First-principles data

crystal & case & theory & result \\
\hline
CH$_{3}$CHO surface species on a NiAl(100) slab with aluminum termination & - & rev-vdW-DF2 & shortest C–Al bond length between adsorbate and surface 2.11 angstrom; shortest O–Al bond length between adsorbate and surface 1.88 angstrom; length of the longest C-H bond within the adsorbed species 1.11 angstrom; C–C bond length in the adsorbate 1.52 angstrom; C–O bond distance in the adsorbate 1.51 angstrom \\
CN_ad on the CoAl(110) facet terminated by both Al and Co in the presence of 14.3 preadsorbed aluminum atoms per nm² & cell cross-section 0.91 nm^2 & rev-vdW-DF2 & shortest C–Al bond length between adsorbate and surface 2.06 angstrom; shortest N–Al bond length between adsorbate and surface 2.02 angstrom; C–N bond distance in the adsorbate 1.19 angstrom \\
CH$_{3}$NHCCH on the Al/Cu-terminated (101) facet of the θ phase of CuAl$_{2}$ & - & rev-vdW-DF2 & shortest C–Al bond length between adsorbate and surface 1.97 angstrom; shortest C–Cu bond length between adsorbate and surface 2.13 angstrom; C–H bond distance in the adsorbate 1.10 angstrom; C–C bond length in the adsorbate 1.41 angstrom; length of the longest C-N bond within the adsorbed species 1.45 angstrom; N–H bond distance in the adsorbate 1.02 angstrom \\
HCN adsorbed on Al-terminated D023-ZrAl3(110) & - & rev-vdW-DF2 & shortest C–Al bond length between adsorbate and surface 2.10 angstrom; shortest C–Zr bond length between adsorbate and surface 2.37 angstrom; shortest N–Al bond length between adsorbate and surface 1.92 angstrom; shortest N–Zr bond length between adsorbate and surface 2.33 angstrom; C–H bond distance in the adsorbate 1.11 angstrom; C–N bond distance in the adsorbate 1.42 angstrom \\
CHCHCHC surface species on a Ni$_{2}$Al$_{3}$(10$\bar{1}$1) slab with aluminum termination & - & rev-vdW-DF2 & shortest C–Al bond length between adsorbate and surface 2.02 angstrom; r$_{max}$(C–C), adsorbate-internal bonds 1.49 angstrom; C–H bond distance in the adsorbate 1.10 angstrom \\